r²SCAN run on Ca3UO6 (P21/c) finished: density ρ = 5.34 g/cm3, E_compound − E_competing phases = 25 meV/atom, atomization energy per atom = 6.27 eV/atom
r2SCAN+U run on MgScTi(PO4)3 (R3c) finished: density ρ = 3.00 g/cm3, E_compound − E_competing phases = 34 meV/atom
r²SCAN run on Y2Ge (Pnma) finished: density ρ = 5.34 g/cm3, E_compound − E_competing phases = 60 meV/atom, atomization energy per atom = 4.80 eV/atom, electronic DOS g(E_F) = 0.36 per eV per atom
r²SCAN run on Li2CN2 (I4/mmm) finished: density ρ = 1.54 g/cm3, E_compound − E_competing phases = -366 meV/atom, atomization energy per atom = 4.83 eV/atom; vs experiment: density 1.51 g/cm³ (tetragonal)
r²SCAN run on NiAs-type manganese selenide finished: density ρ = 5.63 g/cm3, E_compound − E_competing phases = 14 meV/atom, atomization energy per atom = 3.80 eV/atom; vs experiment: MnSe (Fm-3m): density 5.55 g/cm³ (288 K), cohesive energy 3.52 eV per atom (heats of formation)
r²SCAN run on SrSn3Se4 (Pm) finished: density ρ = 5.49 g/cm3, E_compound − E_competing phases = 32 meV/atom, atomization energy per atom = 3.61 eV/atom
r²SCAN run on LaGaBi2 (P6/mmm) finished: density ρ = 8.75 g/cm3, E_compound − E_competing phases = -11 meV/atom, atomization energy per atom = 3.51 eV/atom, electronic DOS g(E_F) = 0.27 per eV per atom
r²SCAN run on Sc2TeS2 (Fddd) finished: density ρ = 3.83 g/cm3, E_compound − E_competing phases = 38 meV/atom, atomization energy per atom = 5.15 eV/atom
r2SCAN+rVV10 run on BaSr4O5 (C2/m) finished: density ρ = 5.31 g/cm3, E_compound − E_competing phases = 17 meV/atom, atomization energy per atom = 5.41 eV/atom
r2SCAN+rVV10 run on HgIn2GeAs4 (I-42m) finished: density ρ = 6.27 g/cm3, E_compound − E_competing phases = 34 meV/atom, atomization energy per atom = 2.96 eV/atom, electronic DOS g(E_F) = 0.00 per eV per atom
r²SCAN run on cesium tetraiodozincate (Pnma) finished: density ρ = 4.16 g/cm3, E_compound − E_competing phases = -9 meV/atom, atomization energy per atom = 2.50 eV/atom
r²SCAN run on Cu2CdSiTe2S2 (C2) finished: density ρ = 5.25 g/cm3, E_compound − E_competing phases = 58 meV/atom, atomization energy per atom = 3.40 eV/atom